Simulation summary

Crystal  Case  Theory  Minimum S-Ir distance [Å]  Q_Bader of solute S [e]  Normal expansion relative to the clean grain boundary [Å]
S impurity in the coherent twin boundary (Σ3 [1-10](111) symmetric tilt) of FCC Ir  on Ir sites, solute coverage 3.12 atoms/nm²  r2SCAN meta-GGA  2.30  -0.19  0.05